DFT results

compound & case & functional & remark & defect-induced N 1s core-level binding-energy shift without final-state effects, for an individual atom 2.8 Å from the defect centre [eV] & initial-state ΔBE(N 1s) due to the defect (single atom, lower ΔBE of 2 site types 3.0 Å from defect center) [eV] & defect-induced ΔE$_B$(N 1s) (initial state, one atom 3.0 Å from the defect center, higher of 2 distinct values there) [eV] & defect-induced Si 2p core-level binding-energy shift without final-state effects, for an individual atom 3.1 Å from the defect centre [eV] & defect-induced N 1s core-level binding-energy shift without final-state effects, for an individual atom 3.1 Å from the defect centre [eV] & defect-induced N 1s core-level binding-energy shift without final-state effects, for an individual atom 3.2 Å from the defect centre [eV] \\
\hline
Si$_3$N$_4$/Al$_{0.25}$Ga$_{0.75}$N (polar faces) & interstitial H (charge +1; 1.5 Å into the amorphous Si3N4 from the interface at the metal face (0001) of Al0.25Ga0.75N; nearest its centre are H at 0.0 Å, N at 1.0 Å and Si at 2.3 Å) in a stack & PBEsol on HSE06 geometries & atoms' shifts narrowly missed their lab check; one small model of the interface & 0.48 & 0.39 & 0.54 & 0.34 & 0.55 & 0.34 \\